compound; symmetry; case; theory; remark; result
2H-MoTe₂:F (P63/mmc, [F] = 2.6×10²⁰ cm⁻³, 1% of Te sites); -; layered bulk, q = 0 dopants in a periodic supercell, cell fixed at the host r2SCAN+rVV10 lattice, dopant site m, spin-orbit coupling not included; LAK on r2SCAN+rVV10 geometries; "not checked against measurements; another form is close in energy, and other methods may prefer it"; "fraction of the conduction band edge state on fluorine 0.2 %; minority-spin CBM minus majority-spin CBM -0.001 eV"
bare In0.5Ga0.5As(110); -; "surface Ga atom (bonded to 3 As, and to Cl of the adsorbate; 0.7 Å below the adsorbate-free surface's top heavy atom) beside intact adsorbed Cl2, coverage 0.69 per nm²"; r2SCAN ΔSCF on r2SCAN+rVV10 geometries; "its lab check passed, but had no case like this; the alloy is an ordered stand-in; its calibration, in a metal, may not carry over; at best metastable, as a reacted form is lower"; Ga 2p3/2 binding energy (referenced to the vacuum level of the adsorbate-free surface, calibrated to one measured line) 1122.05 eV
monoclinic zirconia; P2₁/c, no. 14; scandium substitutional on zirconium complexed with an interstitial hydrogen atom, charge -1, spin 1/2, about C1 symmetry, nucleus: Zr with 7 O at 2.13 to 2.26 Å, with the most spin; HSE06 hybrid DFT; this charge is never the stable one; "Voronoi spin population of the atom 0.357 electrons; integrated s spin density inside the atomic PAW sphere 0.029 electrons; PAW-sphere p spin population of the atom -0.001 electrons; d-orbital spin population in the atom's PAW sphere 0.274 electrons; f component of the site's PAW-sphere spin magnetisation 0.001 electrons"
chd adsorbed on Mo(110) precovered with 8.0 Cl per nm²; -; 1.12 nm² cell, chd: 1,3-cyclohexadiene; optB88-vdW//rev-vdW-DF2; the same calculation in rev-vdW-DF2 missed its lab check on clean surfaces; Ead (negative = bound) -0.53 eV
wurtzite GaN; P63mc; Mn on Ga's site next to interstitial F, charge +2, spin 1/2, about Cs symmetry, nucleus: Mn with 4 N at 1.56 to 1.90 Å, part of the defect and with the most spin; PBEsol on HSE06 geometries; may be spin-contaminated; Voronoi spin population of the atom 0.952 electrons
alpha-alumina; R3̄c, no. 167; lanthanum substitutional on aluminum complexed with a silicon substitutional on aluminum, charge +1, atom: O with 1 Si at 1.84 Å, 2 Al at 1.85 to 1.92 Å and 1 La at 2.52 Å, 1.8 Å from the defect; r2SCAN meta-GGA; -; "O Bader charge q (ground state) -1.62 e; shift in the QTAIM atomic charge of O from its value in the defect-free crystal 0.05 e"
amorphous In-Ga-Zn-O (In:Ga:Zn = 3:1:2); -; "O atom (bonded to 3 In and 1 Zn; 3.94 Å from the defect) at interstitial H (charge +1; as a hydroxyl; nearest metals Zn at 2.4 Å, In at 2.5 Å, Zn at 2.7 Å, In at 2.8 Å and Ga at 2.8 Å)"; HSE06 on r2SCAN geometries; "such values missed their lab check; a learned potential made the glass"; ¹⁷O C_Q -2.81 MHz
Cl substituting for an inner S atom in freestanding single-layer TiS₃; -; -; r2SCAN+rVV10 with spin–orbit coupling; "depends on the cell's size; a carrier spreads over the cell; such values missed their lab check"; "donor level (0/+1) above Ev 0.20 eV; donor level (0/+1) below Ec 0.32 eV; position of the +1/0 defect transition level relative to E_vac -5.39 eV"